We ran rev-vdW-DF2//r2SCAN+rVV10 on the reaction [C2H6N]* + MoO2Cl2 → Cl* + [C2H6N]MoO2Cl at a full inhibitor layer of (dimethylamino)trimethylsilane (bound by SiMe3(NMe2) + F* → C2H6N* + SiC3H9F; 2.5 per nm²) on non-crystalline HfO2 with an areal fluorine density of 6.7 atoms nm⁻² (1.19 nm² cell) (remark: not checked against measurements; one patch of a glass that a learned potential made; the slab has a lower form) and found that its ΔE, separated reactants → adsorbed products is 0.01 eV and its reaction energy between isolated reactants and isolated products is -0.62 eV.